First-principles data

Li-Nb-Tc-Bi compound LiNbTcBi [F-43m, No. 216], carriers: holes
functional: a thermal average over PBEsol's bands (fitted to HSE06's, with spin-orbit coupling)
hole conductivity effective mass (HSE06 bands): 0.468 m₀

HgZnGeS4 [I-4], (211) surface
functional: r2SCAN+rVV10
surface energy σ: 0.50 J m⁻²

PrY4Au5Ga30 [P4/m]
functional: r²SCAN
crystallographic density D$_{x}$: 7.73 g/cc
decomposition energy ΔE$_{d}$ (compound minus competing phases): 40 meV per atom
total density of states (TDOS) at E$_{F}$: 0.19 per eV per atom

LaInW2O8 [I-4]
functional: HSE06
computed bandgap: 2.37 eV

Ca3LaHfTaO9 [P21/c]
functional: r²SCAN
crystallographic density D$_{x}$: 6.31 g/cc
decomposition energy ΔE$_{d}$ (compound minus competing phases): 33 meV per atom
cohesive energy per atom: 6.83 eV per atom

K-Ag-Au compound KAg$_{3}$Au$_{2}$ [Cmmm, No. 65]
functional: r²SCAN
average volume per atom: 21.5 Å^3/atom

Rb$_{4}$Cu$_{3}$MgF$_{12}$ (rubidium copper magnesium fluoride) [Im-3, No. 204]
functional: r²SCAN
magnetization M: 0.15 Bohr magnetons per atom

Cu$_{2}$MnGe (copper manganese germanide) [I4/mmm, No. 139]
functional: r²SCAN
average volume per atom: 13.2 Å^3/atom

ZnGa$_{3}$Al$_{2}$As$_{6}$ (zinc gallium aluminum arsenide) [P31m, No. 157]
functional: r²SCAN
bulk modulus: 71 GPa

Lu$_{10}$Bi$_{2}$Pt$_{2}$Sn$_{7}$Ge$_{3}$O$_{42}$ [P-3m1, No. 164]
functional: r²SCAN
average volume per atom: 12.1 Å^3/atom

Be$_{2}$B$_{2}$O$_{5}$ [C2, No. 5]
functional: r²SCAN
bulk modulus: 199 GPa

RhIrB2 [P-6m2]
functional: r²SCAN
magnetization M: 0.00 Bohr magnetons per atom

SbS$_{2}$(3 1 -2) slab [C2/m, No. 12]
functional: r2SCAN+rVV10
surface energy σ: 0.39 J m⁻²

CuC$_{2}$N$_{3}$ [Cmcm, No. 63]
functional: HSE06
computed direct gap E$_{g}$^dir: 3.62 eV

SnSe$_{2}$ (tin selenide) [R-3m, No. 166], carriers: electrons
functional: HSE06 with spin-orbit coupling where it matters, at 300 K
electron density-of-states effective mass (HSE06): 0.76 m₀

K2CuVSe2S2 [C2/c]
functional: r²SCAN
computed bandgap: 1.24 eV

CaCo6O12 [C2/m]
functional: r2SCAN+U
G-modulus: 49 GPa
elastic modulus (E): 122 GPa

orthorhombic Co$_{2}$P
functional: r²SCAN
largest local moment: 1.23 μ_B
J$_{s}$: 0.00 T
magnitude of the spin polarization at the Fermi level: 0.00 %
energy of the lowest non-ferromagnetic order relative to the ferromagnetic state: -28.6 meV per magnetic atom

CaGdTiTaO7 [Imma], (100) surface
functional: r²SCAN
surface energy σ: 1.27 J m⁻²

Zr2Se2S [Fddd]
functional: r2SCAN, from the optical spectrum
free-carrier plasma energy: 3.41 eV

WS$_{2}$ (tungsten sulfide) [P6$_{3}$/mmc, No. 194]
functional: MPB, on r2SCAN with the gap of HSE06
remark: the shortest wavelength that was tried
shortest wavelength with anomalous dispersion in a waveguide: 1066 nm

NiO$_{2}$ (nickel oxide) [Fd-3m, No. 227]
functional: r2SCAN+U
bulk modulus: 123 GPa

Ir3Te8 [P2/m]
functional: r²SCAN
width of the energy window where the principal components of Re ε differ in sign: 0.00 eV
chroma in the L*a*b* color space: 3
CIE L*: 73
a* (redness/greenness): 0.00
CIELAB yellow-blue coordinate b*: -3
minimum principal-axis plasma energy ħω_p,min: 1.83 eV

LiBe$_{2}$InTe$_{4}$ (lithium beryllium indium telluride) [I-4, No. 82]
functional: r2SCAN+rVV10
bulk modulus: 45 GPa